First-principles data

| crystal | case | functional | remark | ω_max(Γ) [1/cm] |
|---|---|---|---|---|
| α-CTa2 | +1.6% (11-20) biaxial strain | MACE-MPA-0 (machine-learned potential) | without LO-TO splitting | 558 |